Q: What does GGA-PBEsol give for Sr$_{2}$ZnCdO$_{2}$Te$_{2}$ in Cm?
A: The ΔE$_{f}$ is -1.6 eV per atom.

Q: What does HSE06 hybrid DFT give for HgBe$_{4}$Se$_{4}$Te in Imm2?
A: The ΔE$_{f}$ is -0.7 eV per atom.

Q: What does HSE06 hybrid DFT give for Li2RbSb in No. 166?
A: The ΔE$_{f}$ is -0.6 eV per atom.

Task: estimate the WC result for LaMg2Zn2 in C2/m.
Answer: ΔE$_{f}$ -0.2 eV per atom

Task: estimate the RPA@PBEsol result for Heusler Co$_{2}$FeSn (remark: doubtful: it includes the strain energy of another functional's geometry).
Answer: ΔE$_{f}$ -0.1 eV per atom

Task: estimate the HSE06 hybrid DFT result for InAl$_{4}$P$_{2}$Sb$_{3}$ in Cm.
Answer: ΔE$_{f}$ -0.4 eV per atom

Q: What does HSE06 hybrid DFT give for Sr$_{2}$AuCu in Fm$\bar{3}$m?
A: The ΔE$_{f}$ is -0.3 eV per atom.

Task: estimate the rev-vdW-DF2 result for LaRh$_{3}$Al$_{2}$ in P6/mmm.
Answer: ΔE$_{f}$ -0.9 eV per atom